transition-state theory on rev-vdW-DF2//r2SCAN+rVV10 run on a-HfO2 with an OH site density of 6.7 sites/nm², tetrakis(tert-butoxo)hafnium adsorbed on a full inhibitor layer of trimethoxy(propyl)silane (bound by Si(nPr)(OMe)3 + H* → SiC5H13O2* + CH4O; 2.5 per nm²), 1.19 nm² surface unit cell (remark: not checked against measurements; crowded by its periodic images; one patch of a glass that a learned potential made; with estimated vibrations) finished: log10[k_des,mol (s⁻¹)] at 150 °C = 12.5
transition-state theory on rev-vdW-DF2//r2SCAN+rVV10 run on bare Ru(0001) slab, HfI4 adsorbed on a full inhibitor layer of pyridine (bound by pyridine → pyridine*; 2.5 per nm²), 1.57 nm² surface unit cell (remark: not checked against measurements; with estimated vibrations) finished: log10[k_des,mol (s⁻¹)] at 150 °C = 12.2
transition-state theory on optB88-vdW//r2SCAN+rVV10 run on a-Al2O3 with an OH site density of 7.2 sites/nm², tetrakis(dimethylamido)molybdenum adsorbed on a full inhibitor layer of acetylacetone (enol) (bound by Hacac + OH* → C5H7O2* + H2O; 3.6 per nm²), 1.11 nm² surface unit cell (remark: not checked against measurements; one patch of a glass that a learned potential made; the slab has a lower form; with estimated vibrations) finished: log10[k_des,mol (s⁻¹)] at 150 °C = 9.4, log10[k_des,mol (s⁻¹)] at 250 °C = 11.2, log10[k_des,mol (s⁻¹)] at 350 °C = 12.4
transition-state theory on optB88-vdW//r2SCAN+rVV10 run on bare W(110) slab, bis(tert-butylimido)bis(dimethylamido)molybdenum adsorbed on a full inhibitor layer of pyridine (bound by pyridine → C5H4N* + ½ H2; 4.7 per nm²), 1.48 nm² surface unit cell (remark: not checked against measurements; with estimated vibrations) finished: log10[k_des,mol (s⁻¹)] at 150 °C = 9.5, log10[k_des,mol (s⁻¹)] at 250 °C = 11.5, log10[k_des,mol (s⁻¹)] at 350 °C = 12.8
transition-state theory on r2SCAN+rVV10 run on amorphous SiO2 with 4.1 OH per nm², WF6 adsorbed on a full inhibitor layer of (dimethylamino)trimethylsilane (bound by SiMe3(NMe2) + H* → SiC3H9* + C2H7N; 2.8 per nm²), less one molecule per cell,, 1.45 nm² cell (remark: not checked against measurements; one patch of a glass that a learned potential made; the slab has a lower form; with estimated vibrations) finished: log10[k_des,mol (s⁻¹)] at 250 °C = 12.9
transition-state theory on optB88-vdW//r2SCAN+rVV10 run on bare Cu(111) slab, Co(CO)3(NO) adsorbed, 0.88 nm² surface unit cell (remark: not checked against measurements) finished: log10[k_des,mol (s⁻¹)] at 150 °C = 12.3
transition-state theory on HSE06-D3(BJ)//r2SCAN+rVV10 run on Cu2O(100) with 5.6 bridging OH/nm² (model of native copper oxide), bis(ethylcyclopentadienyl)ruthenium adsorbed on a full inhibitor layer of ethanol (bound by EtOH + OH* → C2H5O* + H2O; 5.6 per nm²), 1.43 nm² surface unit cell (remark: not checked against measurements; with estimated vibrations) finished: log10[k_des,mol (s⁻¹)] at 150 °C = 12.4
transition-state theory on optB88-vdW//r2SCAN+rVV10 run on pristine TiN(100), bis(ethylcyclopentadienyl)ruthenium adsorbed on a full inhibitor layer of acetylacetone (enol) (bound by Hacac → C5H7O2* + ½ H2; 3.4 per nm²), less one molecule per cell,, 1.78 nm² surface unit cell (remark: not checked against measurements; its electronic state is in doubt; with estimated vibrations) finished: log10[k_des,mol (s⁻¹)] at 150 °C = 10.2, log10[k_des,mol (s⁻¹)] at 250 °C = 11.8, log10[k_des,mol (s⁻¹)] at 350 °C = 12.8